| compound | space group | case | functional | result |
|---|---|---|---|---|
| BaSeS | P21/m | - | HSE06+D3 | atomic volume 30.5 Å3/atom |
| orthorhombic Nb3W3Mo2 | Immm | N_i^{0}, 32-atom supercell | DFT-PBEsol | average DOS within approximately ±0.4 eV of the Fermi level 0.490 states/eV per atom |